Within r²SCAN+SOC, Ni2In3 (space group P-3m1) is found to have a mean density of states in a window of roughly ±0.2 eV centred on EF of 0.308 states/eV per atom.
Y3NiCu2Al3 (space group P-62m) was studied in r2SCAN meta-GGA, where its mean density of states in a window of roughly ±0.2 eV centred on EF equals 0.723 states/eV per atom.